Calculated properties

1. Ti2VC3 (I4/mmm), (100) surface, 6.0 Å film: HSE06 calculated electronic band gap 0.00 eV
2. CuLaMgP2 (P3m1, trigonal), (11-20) facet, 4.1-Å-thick slab: r2SCAN valence band maximum below the vacuum level 3.80 eV
3. Ga4CuPt2Ba (R-3m, rhombohedral): PBEsol lowest zone-centre optic mode frequency (negative when imaginary) 41.05 cm⁻¹
4. TaSn3S4Se4 (Pm), As substituting for Se (site 1 of 3), 1 in 8: optB88-vdW average DOS within approximately ±0.4 eV of the Fermi level 0.184 states/eV per atom
5. W4MoSi10 (Immm), neutral Mo-on-W antisite (site 1 of 2), 30-atom cell, from the pure elements: PBEsol formation energy -0.47 eV
6. Hf4ZrCN4 (I4mm), neutral C interstitial, 50-atom cell, from the pure elements: optPBE-vdW (remark: doubtful: it includes the strain energy of another functional's geometry) formation energy 4.39 eV
7. PtNiSr3O6 (R-3c, rhombohedral), neutral interstitial platinum (Pt_i), relative to the pure elements, supercell of 44 atoms: PBEsol formation energy 3.34 eV
8. GaZr3N (Cmcm, orthorhombic), (110) facet, 12.9-Å-thick slab: LDA work function Φ 3.57 eV
9. AgPd3Hf2 (P4mm, tetragonal), (110) facet, 4.8-Å-thick slab: r2SCAN+SOC (remark: doubtful: it includes the strain energy of another functional's geometry) specific surface energy 1.60 J/m^2
10. Ca6IrAg5 (C2/m), Pd substituting for Ag (next to 8 Ca), 1 in 15: HSE06 energy of substitution -1.01 eV
11. MgSr2S3 (P-3m1, trigonal), (10-10) facet, 14.0-Å-thick slab: LDA (remark: doubtful: it includes the strain energy of another functional's geometry) specific surface energy 1.09 J/m^2
12. LiUO3 (R3c), (11-20) surface, 5.4 Å film: PBEsol valence band maximum below the vacuum level 3.38 eV
13. AlB2-type Ga2Ba, (11-20) facet, 8.7-Å-thick slab: HSE06 (remark: doubtful: it includes the strain energy of another functional's geometry) specific surface energy 0.83 J/m^2
14. CuCo2Ru3 (Amm2, orthorhombic), (010) facet, 6.6-Å-thick slab: PBEsol work function Φ 4.63 eV
15. Ni5O8 (C2/m, monoclinic), (100) facet, 9.0-Å-thick slab: PBEsol (remark: not the ground state) average DOS within approximately ±0.2 eV of the Fermi level 0.335 states/eV per atom, spin polarization ratio near the Fermi energy -56.12 %, maximum site-projected spin moment 1.157 Bohr magnetons
16. Ru4WV5 (P4/mmm, tetragonal), (110) facet, 6.3-Å-thick slab: HSE06 work function Φ 4.82 eV
17. TiCa2O4 (Fddd, orthorhombic), neutral xenon in an interstitial position (Xe_i), relative to the pure elements, supercell of 28 atoms: PBEsol formation energy 4.11 eV
18. AlCuIrTi (F-43m, cubic), (110) facet, 10.7-Å-thick slab: HSE06 calculated electronic band gap 0.00 eV
19. La5BaSb6 (C2/m, monoclinic): PBEsol lowest zone-centre optic mode frequency (negative when imaginary) 61.37 cm⁻¹
20. Ga2RaBr6 (R3, rhombohedral), free-standing 2D crystal, 1L: r2SCAN+D3(BJ)+SOC calculated smallest direct gap 4.004 eV
21. Ga4Fe4Y3 (I-43m, cubic), (001) facet, 3.6-Å-thick slab: HSE12 average DOS within approximately ±0.2 eV of the Fermi level 0.343 states/eV per atom, spin polarization ratio near the Fermi energy 75.01 %, maximum site-projected spin moment 3.010 Bohr magnetons
22. BiRh2La5 (Fmmm, orthorhombic), lead substituting for bismuth (Pb_Bi), sublattice concentration 1/4: HSE06 (remark: doubtful: it includes the strain energy of another functional's geometry) energy of substitution 0.68 eV
23. alpha-HGaO2 (Pnma), (010) surface, 7.4 Å film: r2SCAN E_vac − E_CBM 3.69 eV
24. Sc4Y (I4/m, tetragonal), (110) facet, 20.7-Å-thick slab: HSE06 calculated electronic band gap 0.00 eV